1. H diffusion into the Pt(111) surface, weakest-bound of 5 H adatoms per supercell (10.6 atoms/nm²), from its preferred subsurface site in the top 2.15 Å to its preferred site 2.15 to 4.3 Å below the surface, others still adsorbed: r2SCAN+rVV10 on rescaled rev-vdW-DF2 geometries (remark: not checked against measurements) energy barrier for the entire pathway, neglecting zero-point vibrational energy 0.23 eV
2. wurtzite GaN (space group P6$_3$mc, #186), Cd substitutional on Ga complexed with a B substitutional on Ga, minimum-energy configuration at every charge state: DFT-r2SCAN (remark: not checked against measurements) relaxation volume in charge state -1 with the Fermi level at the valence band maximum -4.9 Å³, trace of the relaxation volume tensor for q = -1, E$_F$ at the CBM -10.6 Å³, gradient of formation energy against tensile biaxial strain, (001) plane, charge -1, p-type limit (E$_F$ at VBM) 110 meV/%, dE_f/dε for uniaxial stress ∥ [100] (ε > 0 in tension, q = -1, E$_F$ = E$_{VBM}$, min. over orientations) 14 meV/%, max ∂E$_{form}$/∂ε for [100] uniaxial stress, tension positive, maximum taken over orientations, charge state q = -1, ε$_F$ = VBM 52 meV/%
3. clean m-ZrO$_2$($\bar{1}$11), reaction Zr(NMe2)4 → Zr(NMe2)3* + NMe2* (dissociative adsorption), 1.33 nm² supercell: r2SCAN+rVV10 (remark: other bonds change too; charges from the smooth valence density) summed Bader charge of the atoms from the gas phase in the adsorbed-product state 0.14 e
4. tetragonal Si1 Zr2 (space group I4/mcm, #140), randomly placed Zr vacancies, 9% of Zr sites or 6.2 defects per 100 total sites, initial magnetic moments parallel, no phonons, isotropic average: r2SCAN + Kubo-Greenwood on PBEsol geometries (remark: from only one cell; not fully relaxed; this functional tends to overestimate metals' moments; relaxed without spin) residual electrical resistivity of the up-spin subband alone (initial moments taken as spin up) 330 uOhm cm, spin-down residual resistivity (spin antiparallel to the initial moments) 280 uOhm cm
5. wurtzite AlN with Be on 12.5% of the cation sites and Zr on 12.5% of the cation sites, stress-free, one quasi-random Al36Be6Zr6N48 cell, lowest unconstrained path found for polarization reversal in 48 formula units: r2SCAN+rVV10 (remark: not checked against measurements) ferroelectric switching barrier 55.5 meV per formula unit
6. bare (1$\bar{1}$02) surface of α-Al$_2$O$_3$, ordered monolayer of the thiol C18H38S (R-SH → RS* + H*, R = octadecyl, H* on a surface anion), surface density 4.11 molecules per nm², 1 in each cell: r2SCAN+rVV10 on rev-vdW-DF2 geometries (remark: this kind of calculation missed its lab check; such changes were mostly too negative) change in work function after coating, taken as the vacuum-level step with band bending neglected 0.31 eV
7. clean wurtzite ZnO(10$\bar{1}$0), C atom (in C2H5Zn; bonded to 2 H, C and Zn) of the adsorbed product of the step ZnEt2 → ZnEt* + Et*, adsorbed at a surface density of 0.75 × 10¹⁴ per cm²: HSE06 ΔSCF on r2SCAN+rVV10 geometries (remark: not checked against measurements; the product may have lower forms) carbon 1s core-level binding energy shift relative to C with 2 H, C and Zn neighbours in gaseous diethylzinc -0.22 eV
8. Ir(111), with a quarter layer of O in fcc hollows (2×2), band of the bend of CH bonded to two C and Ru (mixed with the bend of OH bonded to two Ir; the 7th highest in wavenumber of 7 such; one mode per cell) at the reacting site after the step RuCp2 → C10H9Ru* + H* (RuCp2 dissociates at a C-H bond of a ring), cell area 1.0 nm²: rev-vdW-DF2 (remark: not checked against measurements; the product may have lower forms) IR band intensity per simulation cell (electric field along the surface normal) 3.3 km/mol
9. amorphous indium gallium zinc oxide with an atomic ratio of In:Ga:Zn = 1:1:2, In atom (bonded to 4 O; to 5 O without the defect; 3.94 Å from the defect) at interstitial H (charge -1; as H on metal; nearest metals Ga at 1.6 Å, In at 2.2 Å, Zn at 2.6 Å, Zn at 2.7 Å and Ga at 3.6 Å): HSE06 on r2SCAN geometries (remark: such values missed their lab check, which had only other elements; a learned potential made the glass; usually not the lowest form at this charge; includes a lasting rearrangement of the glass) nuclear quadrupole interaction constant C_Q(¹¹⁵In) -305 MHz
10. the reaction Mo(C6H6)2(NH3)* → Mo(C6H6)2* + NH3* on Mo/N-terminated β-Mo2N(001): harmonic transition-state theory on optB88-vdW//rev-vdW-DF2 (remark: the same calculation in rev-vdW-DF2 missed its lab check on barriers; an adsorbed state has a lower form, perhaps behind a barrier; the program warned about an electronic state; a lower minimum than the products' lies just after the saddle; no saddle, as the path falls straight to the products) log10 k$_b$ (s⁻¹ per site, unit coverages) at 300 °C 13.1
11. amorphous indium gallium zinc oxide with an atomic ratio of In:Ga:Zn = 5:1:6, O atom (bonded to 2 In and 1 Zn; 3.83 Å from the defect) at interstitial H (charge +1; as a hydroxyl; nearest metals In at 2.5 Å, In at 2.6 Å, In at 2.7 Å, Ga at 2.7 Å and Zn at 3.0 Å): LAK on r2SCAN geometries (remark: such values missed their lab check; a learned potential made the glass) C_Q(¹⁷O) 3.12 MHz
12. the gas-phase dissociation Co(vtms)(CO)(NO)⁺ (rearranged) → Co(CO)(NO) + SiMe3(vinyl)⁺, vtms: vinyltrimethylsilane: ωB97M-V//ωB97X-D3(BJ) (remark: not checked against measurements; spin-contaminated) dissociation energy D_0 3.79 eV
13. amorphous indium gallium zinc oxide with an atomic ratio of In:Ga:Zn = 2:1:2, Ga atom (neighbours O at 1.85, 1.85 and 1.86 Å; H at 1.61 Å; nearest metal In at 3.03 Å; 1.61 Å from the defect) at an O vacancy holding one H (charge +1; as H on metal; the missing O was bonded to 2 Ga and 1 Zn; nearest metals Ga at 1.7 Å, Zn at 2.1 Å, Ga at 2.8 Å, Zn at 2.9 Å and In at 3.4 Å): DFT-r2SCAN (remark: not checked against measurements; a learned potential made the glass; includes a lasting rearrangement of the glass; without the cell's charged background, about 0.2 eV higher per unit of positive charge; with the core hole its sign may differ) initial-state Ga 1s core-level binding energy shift relative to the Ga average in the defect-free film 0.64 eV, Ga 1s binding energy shift in the initial-state approximation, relative to the same atom without the defect 0.51 eV
14. tetragonal Al3 Os2 (space group I4/mmm, #139), free-standing 2.2 nm thick (110) film, at 300 K, for charge transport in the [1$\bar{1}$0] direction in a slab of 10 atomic planes: PBEsol on rescaled r2SCAN geometries (remark: not checked against measurements) ballistic conductance per unit width 14.6 G₀/nm, ballistic Landauer conductance per cross-sectional area G/A 0.516 ×10¹⁵ S/m², ratio of ballistic conductance per cross-sectional area to that of the bulk 0.891, electrical conductivity normalized to the bulk value for the same constant relaxation time 0.513
15. amorphous In-Ga-Zn oxide (In:Ga:Zn = 3:1:1), In atom (bonded to 6 O; 3.44 Å from the defect) at an O vacancy holding one H (charge +1; as H on metal; the missing O was bonded to 1 In and 2 Ga; nearest metals Ga at 1.9 Å, Ga at 2.2 Å, In at 2.8 Å, In at 3.4 Å and In at 3.5 Å): DFT-r2SCAN (remark: not checked against measurements; a learned potential made the glass; without the cell's charged background, about 0.2 eV higher per unit of positive charge; with the core hole its sign may differ) initial-state In 1s core-level binding energy shift relative to the In average in the defect-free film 0.03 eV, In 1s binding energy shift in the initial-state approximation, relative to the same atom without the defect 0.07 eV
16. (Mg, Nb)-codoped t-ZrO$_2$ (P42/nmc) with dopants on 6.25% and 12.5% of cation sites, respectively, fully relaxed, single Zr$_{26}$Nb$_4$Mg$_2$O$_{64}$ SQS: r2SCAN+rVV10 ⟨Z*⟩ of Nb 6.31 e, ⟨Z*⟩ of Zr 5.44 e, ⟨Z*⟩ of Mg 2.35 e, ⟨Z*⟩ of O -2.68 e